## Ru(C2H7NO)(OH)(H2O)4⁺ (aq), octahedral, singlet, ligand bound by 1 amine N, protonated at alcohol O; ligand, in any protonation state: ethanolamine
B3LYP-D4/C-PCM with no outer waters results
O–H bond length for the most positively charged H: 0.972 Å
zero-point energy: 566.8 kJ/mol
CN_Ru: 6

## ordered In0.25Al0.75As (P-43m), point defect W_{i}, alloy with an ordered atomic arrangement
r2SCAN with HSE06 band edges results
remark: a lower state may be missing
zero-phonon line for hole capture in charge state 0: 1.11 eV
structural relaxation energy after a defect of charge 0 captures a hole: 0.16 eV
mean energy of the phonons coupled to hole capture by a centre of charge 0: 33 meV
Huang–Rhys factor S (lower bound, hole capture, q = 0): 5.0
classical activation barrier to radiationless hole capture at a centre of charge 0: 1.36 eV
emission bandwidth at 300 K for hole capture by a center of charge 0: 0.23 eV

## cadmium telluride (CdTe) (F-43m), Cu_i at the Te core of the interstitial Frank partial dislocation, b = 1/3⟨111⟩, ξ = ⟨110⟩, SF plane (111), best core geometry from the search, supercell length 18.5 Å per defect along the line
HSE06 on r2SCAN geometries results
remark: not checked against measurements; includes the potential of a charged line, which depends on the cell
charge transition level ε(+1/-1) at the dislocation core, relative to the bulk VBM: 1.02 eV

## Ta(NH)I3* on the N-terminated ε-TaN(10-11) surface
RPBE//rev-vdW-DF2 results
remark: the same calculation in rev-vdW-DF2 missed its lab check; a pose with a barely broken bond is lower; some starts fell apart, so it may be short-lived
formation energy w.r.t. Ta(s) + HI(g) + NH3(g) + H2(g): -4.99 eV

## In on As's site near the interface of HfO2 on In-terminated InAs(001), 5.0 Å into the InAs from interface 2, the lower cation-terminated (001) face of InAs against HfO2, at a site bonded to 4 In
HSE06 hybrid DFT results
remark: one site in one model; one charge is only metastable; this method missed its lab check
E_t − E_v (0/-1), a-HfO2: 2.57 eV
energy from the 0/-1 transition level up to the amorphous HfO2 CBM: 2.99 eV
ε(-1/-2) − E_VBM, InAs: 0.78 eV
E_C − E_t (-1/-2, InAs): -0.54 eV
E_t − E_v (-1/-2), a-HfO2: 2.88 eV
energy from the -1/-2 transition level up to the amorphous HfO2 CBM: 2.67 eV

## monoclinic HfO2 (P21/c), Zr on Hf's site next to interstitial Cu, charge +2, spin 1/2, about C1 symmetry
DD-PBE0 on HSE06 geometries results
net unpaired spin on all copper atoms combined: 0.62 electrons
net unpaired spin on all hafnium atoms combined: -0.01 electrons
net unpaired spin on all oxygen atoms combined: 0.39 electrons
net unpaired spin on all zirconium atoms combined: 0.00 electrons

## bare TiN(100), surface N atom (bonded to 5 Ti, and to Mo of the adsorbate; level with the adsorbate-free surface's top heavy atom) beside intact adsorbed MoOCl4, coverage 0.86 per nm²
r2SCAN ΔSCF on r2SCAN+rVV10 geometries results
remark: its lab check passed, but had no case like this; partly dissociated, with a bond stretched by over 18%; may be in another magnetic state; may include a change of magnetic state
N 1s core-level binding energy relative to E_F (calibrated against one experimental peak): 396.82 eV
N 1s BE shift from the substrate signal: -0.40 eV
screening component of the substrate-referenced nitrogen 1s binding-energy shift: -0.65 eV

## amorphous InGaZnO4 surface at a coverage of 6.9 OH per nm², O atom (in Cl2HOSi; bonded to H and Si; donating an H bond to O) of the adsorbed product of the step O-SiCl3* + H2O → O-SiCl2(OH)* + HCl (earlier: SiCl4 binds at O-H and loses Cl as HCl), surface coverage 0.86 nm⁻²
PBEsol ΔSCF on r2SCAN+rVV10 geometries results
remark: its lab check passed, but had no case like this; one small patch, and a learned potential made the glass; the surface is metastable, as it has a lower form; the product may have lower forms
E_B(O 1s) (adsorbate-free surface E_vac = 0, calibrated to one experimental line): 536.77 eV
O 1s BE shift from the substrate signal: 2.12 eV

## Ru(10-10) with a terrace F coverage of 1.1 nm⁻², etch step *RuF3 + *F → RuF4(g) (the Ru is an adatom, and takes F from the terrace), surface area of 0.92 nm² per cell
RPBE//r2SCAN+rVV10 results
remark: not checked against measurements; a higher saddle may lie on the way; its electronic state is in doubt; r2SCAN+rVV10's magnetism here may be an artefact; the initial surface has a lower form
activation barrier: 0.14 eV

## h-boron nitride (P63/mmc), Be_{B}–V_{N} complex, at the measured lattice, charge -1, spin 1/2, about C2v symmetry, nucleus: N with 3 B at 1.46 to 1.52 Å, 1.52 Å from the atom with the most spin, mean of 2 alike
r2SCAN on HSE06 geometries results
¹⁴N quadrupole coupling constant e²qQ/h: 1.06 MHz
Voronoi spin population of the atom: 0.007 electrons

## individual nitrogen adatom on the surface of monolayer 1T-HfS2
rev-vdW-DF2 results
remark: the same calculation in r2SCAN+rVV10 missed its lab check on barriers; the adatom is metastable, as it's lower once it enters or rearranges the surface; it may sink or react before it hops
hopping diffusion barrier E_hop along the lowest-barrier direction: 1.274 eV

## complex of one oxygen vacancy and 2 hydrogen atoms near the a-La2O3/a-SiO2 interface, 6.0 angstroms inside the SiO2 (amorphous) from interface 1
HSE06 hybrid DFT results
remark: one site in one model; this method missed its lab check
isotropic Si-29 hyperfine coupling constant of the atom with the largest spin density, charge state +1: -1340.2 MHz

## amorphous indium gallium zinc oxide with an atomic ratio of In:Ga:Zn = 10:1:1, O atom (bonded to 4 In; 3.85 Å from the defect) at an O vacancy holding one H (charge -1; as H on metal; the missing O was bonded to 4 In; nearest metals In at 1.7 Å, In at 1.9 Å, In at 2.6 Å, In at 2.6 Å and In at 4.0 Å)
LAK on r2SCAN geometries results
remark: such values missed their lab check; a learned potential made the glass; it may ionize in a larger cell; metals trap two of the electrons, and in HSE06 such forms are almost never as stable as charge +1
¹⁷O quadrupole coupling C_Q (eQV_zz/h): 1.55 MHz

## reactant complex of the gas-phase ligand exchange Ta((CH3)3CN)(N(CH3)2)3 + AlH(CH3)2 → TaH((CH3)3CN)(N(CH3)2)2 + Al(N(CH3)2)(CH3)2, multiplicity: singlet
PBE0-D3(BJ)//ωB97X-D3(BJ) results
remark: not checked against measurements
H − H(separated reactants) at 298 K: -162.4 kJ/mol

## monoclinic zirconium dioxide (P21/c), Ge_{Zr}–N_{O} complex, charge 0, spin 1/2, on the O site with 3 Zr at a mean 2.09 Å, about C1 symmetry, nucleus: Zr with 6 O at 2.03 to 2.27 Å and 1 N at 2.28 Å, 2.28 Å from the atom with the most spin
HSE06 hybrid DFT results
remark: this charge is never the stable one; the isotropic part lacks core polarization
⁹¹Zr anisotropic hyperfine coupling constant b (A∥ = a + 2b): 0.87 MHz

## silicon interstitial in the subsurface region of θ-CuAl2(001) (Al-terminated), 1.4 × 10¹⁴ Si atoms/cm², most stable position in the 2.15–5 Å depth range
rev-vdW-DF2 results
remark: metastable, as a structure with a displaced host atom lies lower
signed vertical distance of Si above the clean slab's top atoms: -4.55 Å
shortest d(Si–Al): 2.42 Å
shortest d(Si–Cu): 2.60 Å
net charge on silicon (Bader partitioning): -1.64 e

## substitutional Pt on the Ta site in amorphous Ta75Si25, mean of the per-site values
RPBE on r2SCAN geometries results
remark: not checked against measurements; a learned potential made the glass; sites were chosen for an easy hop of the host's atom
binding energy with an adjacent tantalum vacancy, positive when binding is favorable: 0.18 eV
activation barrier for a jump into an adjacent vacant Ta site: 0.87 eV
relative activation energy for vacancy hopping vs Ta (barrier difference less binding): 0.23 eV

## the gas-phase dissociative electron attachment e⁻ + Si(NMe2)2(OMe) → Si(NMe2)2 + OCH3⁻
CCSD(T)//ωB97X-D3(BJ) results
remark: not checked against measurements
thermodynamic energy threshold E_thr at 0 K: 1.38 eV

## a-In-Ga-O (cation ratio In:Ga = 1:1), O atom (bonded to 2 In and 1 Ga; 3.85 Å from the defect) at an O vacancy holding one H (charge +1; as H on metal; the missing O was bonded to 3 In and 1 Ga; nearest metals Ga at 1.9 Å, In at 2.3 Å, In at 2.6 Å, In at 2.7 Å and Ga at 3.6 Å)
r2SCAN meta-GGA results
remark: such values missed their lab check; a learned potential made the glass
¹⁷O quadrupole coupling C_Q (eQV_zz/h): 5.74 MHz
η_Q: 0.43

## amorphous In-Ga-Zn oxide (In:Ga:Zn = 3:1:1), O atom (bonded to 2 In and 2 Ga at 1.84 to 2.64 Å), defect-free, quenched sample 8
r2SCAN meta-GGA results
remark: such values missed their lab check; a learned potential made the glass
¹⁷O quadrupole coupling C_Q (eQV_zz/h): 4.71 MHz
η_Q: 0.26

## silver (Ag) (Fm-3m), self-supporting film (orientation (111), thickness 0.71 nm), 3 atomic layers thick, top surface covered by an ordered hydrogen overlayer at 6.9 atoms nm⁻², T = 300 K, current ∥ [1-21]
r2SCAN meta-GGA results
remark: not checked against measurements; the adsorbed layer is unstable against desorbing as molecules
ballistic conductance per unit width: 5.54 G₀/nm
Sharvin conductance per unit area: 0.604 ×10¹⁵ S/m²
ballistic G/A as a fraction of the bulk value: 0.696
bulk-normalized conductivity (CRTA, same τ as bulk): 0.501
ballistic conductance normalised by that of the bare film for the same transport direction: 0.663

## Si0.5Ge0.5(100)-(2×1) with one H per dimer atom and 4.9 F per nm² substituted for H, recoil ejection of F from the surface, outermost F atom with 1 F-Si bond to the surface, recoil along the outward surface normal, 1.22 nm² cell, 0 K
r2SCAN+rVV10 on r2SCAN geometries results
remark: not checked against measurements
frozen-geometry removal energy E_rem of neutral F: 6.74 eV

## gaseous Ru(NH2)3, name: triamidoruthenium
binary-encounter-Bethe (BEB) theory on G0W0 levels//ωB97X-D3(BJ) results
remark: not checked against measurements
maximum total electron ionization cross section σ_max: 16.5 Å²
electron kinetic energy at the ionisation cross-section peak (E_peak): 72 eV

## arsenic ad-atom on a single freestanding sheet of 2H-phase WSe2
r2SCAN+rVV10 results
remark: the same atoms are lower as another defect; such values missed their lab check
(+/0) CTL above the VBM: 0.12 eV
(+/0) CTL below the CBM: 1.58 eV
charge-state transition energy E(+1/0) on the absolute vacuum scale: -5.22 eV
(0/-) CTL above the VBM: 1.58 eV
(0/-) CTL below the CBM: 0.12 eV
charge-state transition energy E(0/-1) on the absolute vacuum scale: -3.76 eV

## single-layer MoS2 loaded with 1.4 nm⁻² of added F, recoil ejection of SF2 from the surface, SF2 with 3 S-Mo bonds to the surface given 2.554 eV of translational energy straight out along the normal, its S starting 1.35 Å under the highest atom, single run in a 1.40 nm² cell at 0 K
r2SCAN molecular dynamics results
remark: may be off, as the trajectory didn't conserve energy well
rise in potential energy 24.39 fs into the simulation: 1.43 eV
rise in potential energy 83.23 fs into the simulation: 2.29 eV
rise in potential energy 151.88 fs into the simulation: 1.89 eV
rise in potential energy 204.19 fs into the simulation: 1.67 eV

## clean Ta(110), ordered monolayer of the sulfonic acid C4H10O3S (R-SO3H → RSO3* + ½ H2, R = butyl), 5.21 molecules per square nanometre, with 2 in the computational cell
rev-vdW-DF2 results
remark: this kind of calculation missed its lab check; such tilts were far too large
average inclination of the tails to the substrate normal: 30.5 degrees

## adsorbate-free GaSb(110), etch step CH2F2(g) → CH2F (on 1 Sb) + F (on 1 Ga) (CH2F2 breaking its C-F bond), simulation cell of 1.58 nm²
HSE06-D3(BJ)//r2SCAN+rVV10 results
remark: not checked against measurements
E_act (adsorbed reactants → TS): 1.02 eV
transition-state energy relative to the separated reactants: 0.72 eV
reverse barrier: 1.41 eV
overall energy barrier (largest rise from any state to a later one): 1.02 eV

## beta-silicon nitride, V_{N}–H_{i} complex, on N bonded to 3 Si at 1.73 Å on average, magnetization 1 μB per cell at charge +1 and 0 μB per cell at charge 0, not the lowest-energy form at charge +1
HISS results
remark: one charge is never the lowest (negative U); such barriers missed their lab check, and real ones can be far lower
Marcus barrier height for electron trapping at the defect with charge +1: 1.83 eV
classical hole-capture energy barrier from the crossing of the configuration-coordinate curves, initial charge 0: 0.01 eV
Marcus barrier for hole capture in charge state 0: 0.02 eV

## Si_2Ge≡Ge• dangling bond with added Cl, near the SiO2/relaxed Si0.75Ge0.25(001) interface, located in Si0.75Ge0.25, interface 1 at a distance of 0.9 Å
HSE06 hybrid DFT results
remark: one site in one model; the site was built around H, so may be tight; a lower structure may be missing; not checked against measurements
energy released on binding a free Cl atom, with the defect in charge state 0 both before and after: 3.28 eV
binding energy (BE) relative to gas-phase atomic Cl (E_F − E_VBM = 0 in Si0.75Ge0.25, positive means bound): 3.28 eV
E_b vs. free Cl atom (E_F = E_v + E_g/2 in Si0.75Ge0.25, > 0 if bound): 3.26 eV
energy cost of removing the bound Cl as a free atom with E_F at the conduction band edge of Si0.75Ge0.25: 2.75 eV

## fluorine incorporated in place of oxygen in an amorphous oxide of In, Ga and Zn in the atomic ratio 4:1:1, first shell of the O site before the defect is introduced: Zn at 2.02 Å, In at 2.16, 2.16 and 2.39 Å
HSE06 (relaxed in HSE06) results
remark: a learned potential made the glass; not checked against measurements; one site in one model
Fermi level, counted upwards from the conduction band minimum, at which the ion takes two electrons and parts into a neutral O vacancy and a distant ion (charge +1): 0.79 eV

## α-aluminum oxide, C_{Al}–F_{O} complex, charge +1, spin 1/2, about C1 symmetry, nucleus: Al with 5 O at 1.83 to 2.13 Å and 1 F at 1.85 Å, 3.17 Å from the atom with the most spin
PBEsol on HSE06 geometries results
remark: the isotropic part lacks core polarization
²⁷Al isotropic hyperfine coupling constant: 25.7 MHz
axial part b of the aluminum-27 hyperfine interaction (A∥ = A_iso + 2b): 1.73 MHz

## polar orthorhombic (Pca21) HfO2 with La on 12.5% of the cation sites and F on 6.25% of the anion sites, stress-free, one quasi-random Hf28La4O60F4 cell, single domain, axis 1 the long one and 3 along the polarization as counted from fluorite
r2SCAN meta-GGA results
remark: not checked against measurements
d33: -0.9 pm/V
d31: -5.1 pm/V
d32: -1.2 pm/V
d15: -3.5 pm/V
d24: 6.9 pm/V
piezoelectric strain coefficient d33,f of a laterally clamped film, along c: -2.84 pm/V